According to HSE06 ΔSCF on r²SCAN+rVV10 geometries, a surface Hf atom (bonded to 6 O, and to N of the adsorbate; 1.9 Å below the adsorbate-free surface's top heavy atom) beside the adsorbed product of the step OH* + aniline → NHPh* + H2O on hydroxylated m-HfO₂(1̄11) with terminal and bridging OH coverages of 2.3 and 2.3 nm⁻² (adsorbate coverage of 0.76 per nm²) (remark: its lab check passed, but had no case like this; the product may have lower forms; less sure for a transition metal in a compound) has a core-level Hf 4f7/2 binding-energy shift (relative to the substrate's own line) of -0.31 eV.
According to r2SCAN, an O vacancy (charge +1; the missing O was bonded to 2 In and 1 Ga; nearest metals In at 2.4 Å, In at 2.5 Å, Ga at 3.1 Å, Ga at 3.1 Å and In at 3.5 Å) in a-InGaZnO₄ (low density, 5.24 g/cc) (remark: not checked against measurements; a learned potential made the glass; this form is never the stable one in HSE06) has a standard deviation of the whole ESR pattern from In, Ga and H hyperfine splittings of 80.0 mT, a standard deviation of the whole ESR pattern from In, Ga and H hyperfine splittings (without the nucleus that adds most) of 20.7 mT and a participation ratio of the spin (as a share of a cell of about 170 atoms) of 0.035.
At the ωB97M-V/C-PCM//B3LYP-D4 level, the attack of water that breaks the Si–Si bond of the SiGe cluster model Si(GeH₃)(SiH₃)(OH)-SiH₃ in the aqueous phase (3 additional explicit water molecules, pure water, direct pathway without an adduct) (remark: this method missed its lab check) shows a Gibbs energy barrier at 25 °C (largest rise from the reactants or any minimum reached first) of 120.9 kJ/mol and a log10 of the Eyring rate per bond in s⁻¹ (25 °C, in pure water) of -8.4.
According to r2SCAN, Cl trapped at a vacancy of C in cubic tantalum carbide (Fm3̄m) (Cl coordinated by 6 Ta and 12 C) has a shortest Cl-Ta distance of 2.51 Å, a shortest Cl-C distance of 3.15 Å and a distance of Cl from the nearest ideal C site (a vacated one) of 0.00 Å.
According to harmonic transition-state theory on rev-vdW-DF2, the surface reaction H₂O* + F* ⟶ HF* + OH* on the Mo(321) slab (remark: this method missed its lab check on barriers) has a log10 of the forward rate constant in s⁻¹ (200 °C, per site at unit coverages) of 6.3, a log10 of the forward rate constant in s⁻¹ (300 °C, per site at unit coverages) of 7.3, a log10 of the forward rate constant in s⁻¹ (400 °C, per site at unit coverages) of 8.0 and a log10 of the backward rate constant in s⁻¹ (300 °C, per site at unit coverages) of 10.3.
At the binary-encounter-Bethe (BEB) theory on Hartree-Fock orbitals with an ωB97M-V threshold level, gaseous Ru(C6H6)(chd) (name: (benzene)(1,3-cyclohexadiene)ruthenium) (remark: not checked against measurements; Hartree-Fock's electronic state may differ from DFT's) shows a peak total electron-impact ionization cross section of 33.2 Å² and an electron energy at the peak of the ionization cross section of 74 eV.
At the harmonic transition-state theory on r²SCAN+rVV10//rev-vdW-DF2 level, the reaction NH* → H* + N* on Rh(111) precovered with 4.0 C per nm² (1.01 nm² cell) (remark: the same calculation in rev-vdW-DF2 missed its lab check on clean surfaces' barriers; the layer rearranges into a higher form than its reference, and a lower one may exist; the slab's lower magnetic state isn't used) shows a log10 of the forward rate constant in s⁻¹ (200 °C) of 1.6, a log10 of the forward rate constant in s⁻¹ (300 °C) of 3.7 and a log10 of the forward rate constant in s⁻¹ (400 °C) of 5.1.
According to optB88-vdW//r²SCAN+rVV10, the reaction CH3O3S* + H2 → MeSO3H + H* at a full inhibitor layer of methanesulfonic acid (bound by MeSO3H → CH3SO3* + ½ H2; 5.7 per nm²) on clean ruthenium (0001) surface (1.57 nm² periodic slab model) (remark: r2SCAN+rVV10 missed its lab check on layers' densities and losses; the reference surface relaxed to a lower form) has a reaction energy (from the separated reactants to the adsorbed products) of 0.77 eV, a reaction energy (from the separated reactants to the separated products) of 1.88 eV and a desorption energy of the gaseous product of 1.12 eV.
At the r²SCAN + harmonic transition-state theory level, one additional H atom incorporated in an amorphous Ta₂N matrix (ensemble average over cells, tunneling effects ignored) (remark: not checked against measurements; for H in metallic glasses such barriers are mostly above the measured ones; a learned potential made the glass; may be off by several orders of magnitude) shows a log10 of the diffusivity in m²/s (25 °C) of -21.4, a log10 of the diffusivity in m²/s (100 °C) of -18.4 and a log10 of the diffusivity in m²/s (400 °C) of -13.0.
According to r2SCAN, Cl substituting for Si at the coincidence interface of B20 CoSi(001) with bcc Ta(110) (one solute atom per 1.15 nm², matched at 6:15 surface cells, rotated by 1°, Ta strained by 2.7% and -3.2%) (remark: not checked against measurements; an idealized interface, with no sites tried inside the Ta; the host has moments that may be an artifact; the interface was relaxed in a higher electronic state) has a segregation energy from a substitutional site in bulk CoSi (negative if bound) (most stable site) of -2.69 eV.
According to ωB97M-V/SMD//B3LYP-D4, the second transition state in the aqueous cleavage of the Si-O bond of SiF3-OGe(OH)3 (a cluster model of SiGe's oxide) by H3PO4 (3 further explicit waters, etchant at 1 mol/L, associative path; at this point: Si-O forms) has a Si-O Wiberg bond order (bond to the leaving group) of 0.69, an intrinsic atomic orbital charge on the central Si of 2.00 e, an intrinsic atomic orbital charge on the leaving O of -0.97 e and a Si-O Wiberg bond order (forming bond) of 0.05.
According to r²SCAN+rVV10, HfO₂ in the tetragonal P42/nmc structure with Al replacing 12.5% of the cations and F replacing 6.25% of the anions (zero external stress, random alloy modelled by one Hf₂₈Al₄O₆₀F₄ SQS) (remark: the tetragonal cell is distorted, and is tetragonal only on average) has a mean Bader charge of Al of 2.60 e, a mean Bader charge of Hf of 2.74 e, a mean Bader charge of O of -1.39 e and a mean Bader charge of F of -0.85 e.
At the r²SCAN ΔSCF level, an In atom (with a share of the trapped electrons; neighbours O at 2.08, 2.09, 2.18 and 2.25 Å; nearest metal In at 3.03 Å; 5.25 Å from the defect) at interstitial H (charge -1; as a hydroxyl; nearest metals In at 2.6 Å, In at 2.6 Å, In at 2.8 Å, In at 2.9 Å and In at 3.0 Å) in amorphous 10:1:1 indium-gallium-zinc oxide (remark: not checked against measurements; a learned potential made the glass; it may ionize in a larger cell; metals trap two of the electrons, and in HSE06 such forms are almost never as stable as charge +1; includes a lasting rearrangement of the glass; without the cell's charged background, about 0.2 eV higher per unit of positive charge) shows a core-level In 3d binding-energy shift (relative to its element's mean in the defect-free film) of -0.12 eV.
According to r²SCAN+rVV10, vacancy-compensated Zn-doped Pca2₁ ZrO₂, Zn on 6.25% of cation sites and vacancies on 3.12% of O sites (unstressed, a single quasi-random Zr₃₀Zn₂O₆₂ supercell, uniform P reversal in which polar and spacer layers trade places) has a volume per cation site (at the transition state) of 33.95 Å³ and a calculated band gap (at the transition state) of 4.02 eV.
At the rev-vdW-DF2 level, an ordered monolayer of the alkene C13H24 (Si-H* + R-CH=CH2 → Si-CH2CH2R*, R = undec-10-enyl) on H-passivated Si(100)-2×1 surface with H–Si–Si–H dimers (molecules packed at 3.38 per nm², 2 to a cell) (remark: this kind of calculation missed its lab check; such changes were mostly too negative) shows a change in work function on coating (the step in the vacuum level, with no band bending) of -0.54 eV.
At the PBEsol + Boltzmann transport level, Si-terminated C54 TiSi2(010) with 16.0 O atoms per nm², deposited at random and annealed (mean of 2 samples, cut with its top layer 0.72 Å above the next (Ti) layer, 163 Å² surface cell, with a the shortest axis and c the longest) (remark: the same calculation in r2SCAN missed its lab check on pure metals; the bare face reconstructs in this cell) shows a diffuseness 1 - p of electron scattering (share of drift momentum lost, 0 if specular) of 0.769, an added resistivity times thickness per surface of a thick film (averaged over current directions) of 14.91 μΩ cm nm, an added resistivity times thickness per surface of a thick film (current along [100]) of 14.47 μΩ cm nm and an added resistivity times thickness per surface of a thick film (current along [001]) of 15.36 μΩ cm nm.
At the PBEsol at r²SCAN's lattice level, Ti on Al's site next to interstitial H in wurtzite AlN (P63mc) (charge 0, Cs symmetry, local vibrational mode: the highest of 3, mainly a stretch of Ti-H) shows a harmonic wavenumber of 1764 cm-1.
At the r²SCAN+rVV10 level, an antiparallel bilayer of SnS2 on H-MoTe2 with its upper layer shifted 5/12 of the cell's long diagonal from AbA AcB stacking (sites lettered from the bottom, anions in capitals, strained to a common lattice, AbA BaC is at 1/3) (remark: not checked against measurements) shows an energy relative to AbA BaC stacking of 11.94 meV per unit cell, an interlayer spacing between the facing atomic planes of 3.351 Å and an electrostatic potential step (vacuum above minus below) of -98.6 mV.
At the PBE0-D3(BJ)//ωB97X-D3(BJ) level, the gas-phase formation of TiHF₃ and SiH₃SiH₂F from TiF₄ and Si₂H₆ via ligand exchange (remark: not checked against measurements) shows a reaction enthalpy at 298 K of 85.7 kJ/mol.
At the r2SCAN level, an O atom (bonded to 2 In, 1 Ga and 1 Zn; 3.74 Å from the defect) at interstitial H (charge -1; as H on metal; nearest metals In at 1.9 Å, Zn at 2.0 Å, In at 2.0 Å, Ga at 3.2 Å and In at 3.5 Å) in amorphous 4:1:1 indium-gallium-zinc oxide (remark: not checked against measurements; a learned potential made the glass; usually not the lowest form at this charge; without the cell's charged background, about 0.2 eV higher per unit of positive charge; with the core hole its sign may differ) shows an initial-state O 1s binding-energy shift (relative to its element's mean in the defect-free film) of -0.05 eV and an initial-state O 1s binding-energy shift (relative to the same atom without the defect) of -0.04 eV.
According to LAK on r²SCAN geometries, a Zn atom (bonded to 4 O; 3.31 Å from the defect) at interstitial H (charge -1; as H on metal; nearest metals Zn at 1.6 Å, Zn at 2.7 Å, Zn at 2.8 Å, Zn at 3.0 Å and Zn at 3.2 Å) in amorphous Ga-Zn oxide (Ga:Zn = 1:5) (remark: such values missed their lab check; a learned potential made the glass; usually not the lowest form at this charge; includes a lasting rearrangement of the glass) has a quadrupole coupling C_Q of ⁶⁷Zn of -21.4 MHz.
At the r2SCAN level, an In atom (bonded to 6 O; 3.60 Å from the defect) at an O vacancy holding one H (charge -1; as H on metal; the missing O was bonded to 4 In; nearest metals Ga at 1.6 Å, In at 2.2 Å, In at 2.3 Å, In at 2.6 Å and In at 3.7 Å) in amorphous In-Ga-O with In:Ga = 3:1 (remark: not checked against measurements; a learned potential made the glass; it may ionize in a larger cell; metals trap two of the electrons, and in HSE06 such forms are almost never as stable as charge +1; without the cell's charged background, about 0.2 eV higher per unit of positive charge; with the core hole its sign may differ) shows an initial-state In 1s binding-energy shift (relative to its element's mean in the defect-free film) of 0.11 eV and an initial-state In 1s binding-energy shift (relative to the same atom without the defect) of 0.06 eV.
At the transition-state theory on HSE06-D3(BJ)//r²SCAN+rVV10 level, the reaction [C4H7O2]* + HfCl4 → Cl* + [C4H7O2]HfCl3 at a full inhibitor layer of butanoic acid (bound by nPrCOOH + OH* → C4H7O2* + H2O; 3.4 per nm²), less one molecule per cell, on amorphous SiO2 with 4.1 OH per nm² (1.45 nm² cell, gas at 10 Pa) (remark: not checked against measurements; a higher saddle may lie on the way; an unconfirmed saddle; one patch of a glass that a learned potential made; the slab has a lower form; with estimated vibrations) shows a log10 of the rate constant of the reaction from the adsorbed state in s⁻¹ (250 °C) of -5.3.
According to PBEsol, Rh_2/graphene (lowest-energy structure found, unreacted with the surface) (remark: the same calculation in r2SCAN+rVV10 missed its lab check) has a binding energy per atom against isolated adatoms (positive if bound) of 0.57 eV, an energy to detach one atom as an isolated adatom of 1.13 eV, an energy per atom relative to the bulk metal of 3.77 eV and a binding energy per atom against free atoms (positive if bound) of 2.91 eV.
According to DLPNO-CCSD(T)/CBS//B3LYP-D4 plus ωB97M-V/SMD solvation, the breaking of the Si-O bond in a cluster model of SiO₂, Si(OH)₃-OSiH₃, on reaction with H₃PO₄ in the aqueous phase (associative alternative to the lowest reaction path identified, at 1 M etchant with 3 more explicit waters) (remark: this method missed its lab check) has a Gibbs energy barrier at 25 °C (largest rise from the reactants or any minimum reached first) of 100.7 kJ/mol.
According to r2SCAN, the recoil ejection of Si from the surface of bare Si0.5Ge0.5(100), with buckled dimers (p(2×2)) (kick 25° from the outward normal at a random open azimuth to the Si atom, which has 3 Si-Ge bonds to the surface and lies 0.88 Å below the highest atom, 1.22 nm² cell at 0 K) (remark: not checked against measurements) has a frozen-atom removal energy (to take neutral Si far away with every atom frozen) of 5.94 eV.
At the RPBE ΔSCF on r²SCAN+rVV10 geometries level, a P atom (in PH2; bonded to 2 H, and to 2 Si of the surface) of reacted PH3 (split into PH2 (on Si) and H (on Si)) on pristine NiSi(010) in the Pnma setting with b as the smallest lattice parameter (adsorbate coverage of 0.89 per nm²) (remark: its lab check passed, but had no case like this; the thin slab distorts; the surface is metastable, as it has a lower form; other products may be lower) shows a core-level P 2p3/2 binding energy (from the Fermi level, calibrated to one measured line) of 130.28 eV.
At the harmonic transition-state theory on r²SCAN+rVV10//rev-vdW-DF2 level, NH* + O* → OH* + N* on the Si-terminated PtSi(011) surface (b < a < c) (remark: the same calculation in rev-vdW-DF2 missed its lab check on barriers; the surface itself rearranges; the barrier may be too low, as DFT didn't follow the whole path) shows a log10 of the forward rate constant in s⁻¹ (200 °C, per site at unit coverages) of 0.9, a log10 of the forward rate constant in s⁻¹ (300 °C, per site at unit coverages) of 3.1, a log10 of the forward rate constant in s⁻¹ (400 °C, per site at unit coverages) of 4.6 and a log10 of the backward rate constant in s⁻¹ (300 °C, per site at unit coverages) of 3.9.
At the r2SCAN level, the 12 O atoms (those within 4 Å of the defect) at an O vacancy (charge 0; the missing O was bonded to 3 In and 1 Ga; nearest metals In at 1.7 Å, Ga at 1.7 Å, In at 2.6 Å, In at 2.8 Å and In at 3.5 Å) in amorphous 3:1:1 indium-gallium-zinc oxide (remark: not checked against measurements; a learned potential made the glass) shows a mean initial-state O 1s binding-energy shift (relative to the same atoms without the defect) of 0.05 eV.
At the ωB97M-V//ωB97X-D3(BJ) level, gaseous C3F8 (name: octafluoropropane) shows an adiabatic ionization energy of 12.19 eV.
At the r2SCAN level, an O atom (bonded to 1 In, 2 Ga and 1 Zn; 2.70 Å from the defect) at an O vacancy holding one H (charge -1; as H on metal; the missing O was bonded to 1 In and 3 Ga; nearest metals Ga at 1.8 Å, Ga at 2.2 Å, In at 2.2 Å, Ga at 2.4 Å and Ga at 3.0 Å) in amorphous 1:3:2 indium-gallium-zinc oxide (remark: such values missed their lab check; a learned potential made the glass; metals trap two of the electrons, and in HSE06 such forms are almost never as stable as charge +1; includes a lasting rearrangement of the glass) shows a quadrupole coupling C_Q of ¹⁷O of 1.92 MHz and a field-gradient asymmetry η of 0.69.
According to r2SCAN, an N vacancy near the Si₃N₄/GaN interface, polar faces of GaN (5.1 Å deep in a-Si₃N₄ on Ga-face GaN (0001), interface 1, 3 Si neighbours) (remark: one site in one model; shallow levels aren't counted; includes a wider rearrangement of the stack) has a stable charge with the Fermi level at the VBM of GaN of 1 e and a stable charge with the Fermi level at the CBM of GaN of 0.00 e.